Simulation summary

| Crystal | System | Functional | Remark | Differential adsorption reaction energy per molecule, 0 → 0.7 molecules/nm² (negative = exothermic) [eV] | Differential adsorption reaction energy per molecule, 0.7 → 1.4 molecules/nm² (negative = exothermic) [eV] |
|---|---|---|---|---|---|
| amorphous MoO3 with 4.1 OH per nm² (a model of molybdenum's native oxide) | inhibitor layer of pyridine (bound by pyridine → C5H4N* + H*), 1.46 nm² cell | optB88-vdW//r2SCAN+rVV10 | r2SCAN+rVV10 missed its lab check on layers' densities and losses; its electronic state is in doubt; one patch of a glass that a learned potential made; sensitive to the site; some protons have moved; this layer may not form | -1.77 | -1.10 |